First-principles data

Compound; System; Theory; Remark; C-H distance in the transition state (breaking bond) [Å]; Magnitude of the transition state's imaginary frequency (rigid slab) [cm-1]; Net Bader charge on the adsorbate in the transition state [e]; Zero-point correction to the forward barrier [eV]
reaction Mo(CH2CHCH2)Cp(CO)2* → Mo(cyclo[CCHCHCHCH])(CH2CHCH2)(CO)2* + H* on Mo(110) precovered with 4.6 NH per nm²; 1.75 nm² cell; rev-vdW-DF2; the barrier may be too high, as the path starts above the reactants' lowest state; 1.46; 1008; -3.13; -0.18
CH3CH(CH3)OH* decomposition to CH3C(CH3)OH* and H* on the (111) face of rhodium carrying 1.9 acetylacetonate groups per square nanometer; 1.57 nm² cell, acac: acetylacetonate; rev-vdW-DF2; the barrier may be too high, as the path starts above the reactants' lowest state; 1.56; 880; 0.12; -0.18